Calculations on a Schottky pair in SrO (rock-salt) with RPA+ on HSE06's orbitals (remark: not checked against measurements) yield a formation energy (far apart and fully charged) of 5.40 eV.
Calculations on a neutral O vacancy (on the site with bonds of La 2.37, La 2.37, La 2.37, La 2.45 Å) in La$_2$O$_3$ (hexagonal, net charge 0) with CCSD(T) embedded in RPA+ (remark: this method missed its lab check) yield a formation energy (against half a free O2 molecule) of 7.11 eV.
With r²SCAN, we obtain for a neutral F vacancy in CaF$_2$ (fluorite-type, net charge 0, unpaired electrons: 1) (remark: not checked against measurements) a formation energy (against half a free F2 molecule) of 7.03 eV.
Calculations on a neutral O vacancy (on the site with bonds of Zr 2.13, Hf 2.13, Hf 2.25, Zr 2.26 Å) in HfZrO4 (ordered ferroelectric, charge 0) with RPA+ on HSE06's orbitals (remark: this method missed its lab check) yield a formation energy (against half a free O2 molecule) of 6.58 eV.
With HSE06, we obtain for Schottky disorder (per vacancy pair) in NaCl (rock-salt) a formation energy (far apart and fully charged) of 2.04 eV.
Calculations on a neutral O vacancy in SnO$_2$ (rutile, net charge 0) with r²SCAN (remark: this method missed its lab check) yield a formation energy (against half a free O2 molecule) of 4.53 eV.
Calculations on Schottky disorder (per vacancy pair) in LiF (rock-salt) with r²SCAN yield a formation energy (far apart and fully charged) of 2.33 eV.
Calculations on a neutral F vacancy in NaF (rock-salt, net charge 0, unpaired electrons: 1) with HSE06 (remark: not checked against measurements) yield a formation energy (against half a free F2 molecule) of 6.74 eV.
With CCSD(T) embedded in RPA+, we obtain for a neutral O vacancy in HfSiO$_4$ (zircon-type, net charge 0) (remark: this method missed its lab check) a formation energy (against half a free O2 molecule) of 6.48 eV.
Calculations on a neutral Cl vacancy in LiCl (rock-salt, net charge 0, unpaired electrons: 1) with RPA+ on r²SCAN's orbitals (remark: this method missed its lab check) yield a formation energy (against half a free Cl2 molecule) of 5.18 eV.
With r²SCAN, we obtain for a neutral F vacancy (on the site with bonds of Y 2.29, Y 2.30, Y 2.30 Å) in YF3 (orthorhombic, charge 0, unpaired electrons: 1) (remark: not checked against measurements) a formation energy (against half a free F2 molecule) of 6.82 eV.
Calculations on a neutral O vacancy (on the site with bonds of Hf 2.14, Hf 2.16, Hf 2.24, Hf 2.25 Å) in HfO$_2$ (monoclinic, net charge 0) with RPA+ on HSE06's orbitals (remark: this method missed its lab check) yield a formation energy (against half a free O2 molecule) of 6.91 eV.